Simulation summary

Q: What does r2SCAN+rVV10 give for the 189Os Mössbauer spectrum of Y10Os2Br15 [P-1]?
A: The isomer shift against a source of ¹⁸⁹Ir (Os) is -2.77 mm/s.

Q: What does r2SCAN meta-GGA give for the 189Os Mössbauer spectrum of La$_3$OsO$_7$ [Cmcm, orthorhombic]?
A: The isomer shift against a source of ¹⁸⁹Ir (Os) is 0.05 mm/s.

Q: What does r2SCAN meta-GGA give for the 189Os Mössbauer spectrum of Rb$_3$TlOs$_2$O$_8$ [P-3m1, trigonal]?
A: The isomer shift against a source of ¹⁸⁹Ir (Os) is -1.52 mm/s.

Task: estimate the r2SCAN+rVV10 result for the 189Os Mössbauer spectrum of Tb$_4$OsCl$_4$ [C2/c, monoclinic].
Answer: isomer shift against a source of ¹⁸⁹Ir (Os) -1.59 mm/s

Task: estimate the r2SCAN meta-GGA result for the 189Os Mössbauer spectrum of BiOsSe [P2$_1$/c, monoclinic].
Answer: isomer shift against a source of ¹⁸⁹Ir (Os) 1.08 mm/s

Q: What does r2SCAN meta-GGA give for the 189Os Mössbauer spectrum of BiMn$_2$OsO$_8$ [Cmmm, orthorhombic]?
A: The isomer shift against a source of ¹⁸⁹Ir (Os) is -0.65 mm/s.

Task: estimate the r2SCAN meta-GGA result for the 189Os Mössbauer spectrum of La$_2$OsAgC [P4/mmm, tetragonal].
Answer: isomer shift against a source of ¹⁸⁹Ir (Os) -1.23 mm/s

Task: estimate the r2SCAN meta-GGA result for the 189Os Mössbauer spectrum of RbCoOs$_2$O$_8$ [C2/m, monoclinic].
Answer: isomer shift against a source of ¹⁸⁹Ir (Os) -1.96 mm/s